DFT results

- AuPdV (I4mm), (110) facet, film thickness 7.8 Å: MVS (remark: doubtful) magnetic moment 0.28 μ_B/atom
- EuLi2GeS4 (I-42m): r²SCAN magnetic moment 0.88 μ_B/atom
- HfZrCSi, (110) film, about 12 Å thick (on the ordered crystal's own axes), with Ti for the outermost Si: HSE magnetic moment 0.27 μ_B/atom
- IrLi2Cl6 (R-3): rVV10 magnetic moment 0.11 μ_B/atom
- CoIrTi4 (P4/mmm): HISS magnetic moment 0.09 μ_B/atom
- VLaO3, (100)-oriented film, roughly 8 angstroms thick: r²SCAN (remark: not the ground state) magnetic moment 0.40 μ_B/atom
- Mn4GeS8 (F-43m): GGA-PBEsol magnetic moment 0.30 μ_B/atom
- O3-CoO2, ultrathin sheet, 1L nanosheet: r²SCAN magnetic moment 0.33 μ_B/atom
- Ni2Fe3 (Pmna): BEEF-vdW magnetic moment 1.83 μ_B/atom; vs lab value: Fe0.6Ni0.4 (alloy, Fm-3m): saturation moment per atom 1.82 μB
- Sn2VTi2S10 (C2/m), ultrathin sheet, 2 ML: r²SCAN magnetic moment 0.07 μ_B/atom
- CuUPO (P4/nmm): OFR2 magnetic moment 0.49 μ_B/atom
- zircon-type CrNdO4: HSE magnetic moment 0.67 μ_B/atom
- MnTi4Se8 (F-43m): r²SCAN magnetic moment 0.54 μ_B/atom
- VCa6S4O4 (I4/mmm): r²SCAN magnetic moment 0.07 μ_B/atom
- NaDySe2 (R-3m): r²SCAN magnetic moment 1.25 μ_B/atom
- VScO3 (R-3), (11-20) facet, film thickness 5.1 Å: HSE magnetic moment 0.40 μ_B/atom